Calculations on a Ga atom (neighbours O at 1.82, 1.82, 1.83 and 1.84 Å; nearest metal Ga at 2.81 Å; 2.44 Å from the defect) at interstitial H (charge +1; as a hydroxyl; nearest metals Ga at 2.4 Å, Zn at 2.6 Å, Ga at 2.7 Å, Ga at 2.9 Å and Zn at 3.0 Å) in a-In–Ga–Zn–O with cation ratio In:Ga:Zn = 1:3:2 with r2SCAN meta-GGA (remark: such values missed their lab check; a learned potential made the glass) yield a ⁷¹Ga QCC (C_Q) of -12.0 MHz and a quadrupolar asymmetry parameter η$_Q$ of 0.35.
Calculations on a Ga atom (bonded to 4 O; 3.89 Å from the defect) at an O vacancy (charge +2; the missing O was bonded to 2 Ga and 1 Zn; nearest metals Ga at 1.8 Å, Zn at 2.5 Å, Ga at 2.6 Å, Ga at 2.7 Å and Ga at 3.4 Å) in amorphous Ga-Zn oxide (Ga:Zn = 1:1) with HSE06 on r2SCAN geometries (remark: such values missed their lab check; a learned potential made the glass; includes a lasting rearrangement of the glass) yield a ⁷¹Ga QCC (C_Q) of -20.3 MHz.
Calculations on a Ga atom (bonded to 4 O; to 5 O without the defect; 2.22 Å from the defect) at an O vacancy with one H 3.4 Å away (charge -1; as H on metal; the missing O was bonded to 3 In and 1 Ga; the metals nearest to the vacant site are In at 1.5 Å, In at 2.0 Å, Ga at 2.2 Å, In at 3.3 Å and Ga at 3.6 Å) in amorphous In-Ga mixed oxide with a molar In-to-Ga ratio of 1:1 with LAK on r2SCAN geometries (remark: such values missed their lab check; a learned potential made the glass; metals trap two of the electrons, and in HSE06 such forms are almost never as stable as charge +1) yield a ⁷¹Ga QCC (C_Q) of 18.9 MHz.
Calculations on a Ga atom (bonded to 5 O at 1.86 to 2.03 Å) in amorphous In-Ga-Zn oxide (In:Ga:Zn = 1:4:1) (defect-free, quenched sample 4) with r2SCAN with semicore states (remark: such values missed their lab check; a learned potential made the glass) yield a ⁷¹Ga QCC (C_Q) of -12.5 MHz.